[r²SCAN+rVV10] pristine β-Si3N4(0001), band of the N-C stretch of CH3 bonded to N (mixed with the C-C stretch of CH3 bonded to C; the lower in wavenumber of 2 such; one mode per cell) at the reacting site after the step Hf(NEtMe)4 → Hf(NEtMe)3* + NEtMe*, 1.5 nm² cell (remark: such values missed their lab check in r2SCAN+rVV10; the product may have lower forms): harmonic wavenumber = 989 cm-1
[r²SCAN+rVV10] TiN/o-Hf0.5Zr0.5O2/TiN stack in short circuit ((001)-oriented Pca2_1 film, Ti-terminated (111) electrodes), 8 cation planes thick, ordered alloy, rock-salt TiN strained to fit the film, single domain, polarization counted from cubic fluorite, with Si in place of all the outermost cations at its top interface, polarized toward the top interface (remark: the same calculation in HSE06 missed its lab check; an interface reacted): electron barrier (interface that the polarization points away from) = 0.84 eV, electron barrier (interface that the polarization points toward) = 0.40 eV, hole barrier (interface that the polarization points away from) = 3.74 eV, hole barrier (interface that the polarization points toward) = 4.18 eV
[r2SCAN] wz-GaN:Zn,Hf with 16.7% Zn and 16.7% Hf as percentages of all cation sites, (0001) film at -2% biaxial strain, one quasi-random Ga32Zn8Hf8N48 cell, uniform polarization reversal through the layered hexagonal structure (remark: the same calculation in r2SCAN+rVV10 missed its lab check; real films switch at far lower fields): intrinsic coercive field from the path's steepest slope (forward) = 38.2 MV/cm, intrinsic coercive field from the path's steepest slope (backward) = 37.4 MV/cm
[r²SCAN+rVV10] m-Hf0.5Zr0.5O2 (110) slab in vacuum (P21/c, 8 cation layers), Hf and Zr in alternate planes, with 3 HF taken up on each face per 38 Å² cell (remark: not checked against measurements; sensitive to the arrangement of H): mean bond length of OH bound to 3 cations (at the face with the higher vacuum level) = 2.28 Å, mean Bader charge of OH bound to 3 cations (at the face with the higher vacuum level) = -0.68 e, mean bond length of H2O bound to 1 cation (at the face with the higher vacuum level) = 2.22 Å, mean Bader charge of H2O bound to 1 cation (at the face with the higher vacuum level) = 0.05 e
[PBEsol] clean 2×1-reconstructed Si(001) surface, band of the Si-Cl stretch of Cl bonded to Si (one mode per cell) at the reacting site after the step SiH3Cl(g) → SiH2Cl* + H* (at neighbouring atoms of two dimers in one row (bare Si and bare Ge)), 2.4 nm² cell (remark: not checked against measurements; the product may have lower forms): infrared intensity (per cell, field normal to the surface) = 14 km/mol
[r2SCAN] amorphous InGaO_x (In/Ga = 1/1), O atom (bonded to 2 In and 1 Ga at 1.81 to 2.17 Å), defect-free, quenched sample 6 (remark: such values missed their lab check; a learned potential made the glass): quadrupole coupling C_Q of ¹⁷O = 4.66 MHz, field-gradient asymmetry η = 0.71
[r2SCAN] 2H-molybdenum disulfide in P6_3/mmc, interstitial hydrogen atom complexed with a selenium atom occupying a sulfur lattice site, 2H polytype, at the measured lattice, charge -1, Cs symmetry, local vibrational mode: the 3rd highest of 3, a bend or wag of H across its bond to S: harmonic wavenumber = 654 cm-1, harmonic wavenumber (³⁴S in place of ³²S at an S 1.44 Å from the defect's H) = 653 cm-1
[HISS] an O vacancy near the interface of monoclinic HfO2(001) on amorphous SiO2, 0.6 Å into the amorphous SiO2 from interface 1 (remark: one site in one model; shallow levels aren't counted): stable charge with the Fermi level at the VBM of monoclinic HfO2 = 2 e, stable charge with the Fermi level at the CBM of monoclinic HfO2 = -1 e
[r²SCAN+rVV10] SiMe3(NMe2) adsorbed on fluorinated wurtzite ZnO(0001), with 5.6 bridging F per nm², coverage 0.92 per nm², intact (remark: the slab has an unscreened polarization field; a bond of the surface opens): net Bader charge on the adsorbate = 0.19 e, vacuum level shift on adsorption = -0.93 eV
[optB88-vdW//rev-vdW-DF2] the reaction SiClN(CH3)2* → N(CH3)2* + SiCl* on Co/Si-terminated CoSi2(110) (remark: not checked against measurements): reaction energy (each species adsorbed separately) = -0.54 eV
[r²SCAN+rVV10] α-cristobalite SiO2(101) with 4.9 single silanols per nm², band of the Hf-C stretch of CH3 bonded to Hf (mixed with the Hf-O stretch of O bonded to C and Hf; one mode per cell) at the reacting site after the step O-H* + Hf(MeCp)2Me(OMe) → O-Hf(MeCp)Me(OMe)* + MeCpH, 1.6 nm² cell (remark: the product may have lower forms): mean length of the stretching bonds = 2.211 Å, Cartesian force constant between the bond's two atoms (along the bond) = 10.2 eV/Å², share of the named motion in the band = 64 %
[RPBE on r²SCAN geometries] silver in Fm-3m, cadmium at a substitutional site (remark: not checked against measurements): solution energy (against bulk Cd) = -0.12 eV
[PBEsol on r²SCAN geometries] tungsten in Pm-3n, interstitial nickel atom (remark: not checked against measurements): solution energy (against bulk Ni) = 4.68 eV
[PBE0-D3(BJ) on r²SCAN+rVV10 geometries] Si42C10O64 model of amorphous silicon oxycarbide containing 9 at.% carbon and no hydrogen, reaction Si-O + H2S → Si-SH + H-O of one molecule with one Si-O bond, at one 1.66 Å bond picked as typical, with the attacked Si bonded to 3 O and 1 C, and the leaving O to 2 Si at an angle of 129° to the bond (remark: not checked against measurements; the glass is a bond-switching model): energy of the molecule beside the bond before it reacts (relative to the free gas and the empty glass) = -0.49 eV
[r²SCAN-D4/SMD//B3LYP-D4] aqueous oxidation of the Si-B bond of Si(OH)3-BH3⁻ (a cluster model of boron-doped silicon) by HO2⁻, 3 further explicit waters, etchant at 1 mol/L, one-step oxidation (remark: this method missed its lab check; the change with temperature is unreliable; continuum solvation is poor at so high a charge): log10 of the Eyring rate per bond in s⁻¹ (80 °C, 1 mol/L of etchant) = 5.9
[transition-state theory with Eckart tunneling on ωB97M-V//ωB97X-D3(BJ)] the gas-phase protolysis Sc(Me-amd)Cp2 + N2H4 → Sc(Me-amd)(NH2NH)Cp + CpH, Me-amd: N,N'-dimethylacetamidinate (remark: this method missed its lab check on rates): log10 of the rate constant in cm³ molecule⁻¹ s⁻¹ (100 °C, high-pressure limit) = -28.9, log10 of the rate constant in cm³ molecule⁻¹ s⁻¹ (200 °C, high-pressure limit) = -26.1, log10 of the rate constant in cm³ molecule⁻¹ s⁻¹ (300 °C, high-pressure limit) = -24.2, log10 of the rate constant in cm³ molecule⁻¹ s⁻¹ (400 °C, high-pressure limit) = -22.8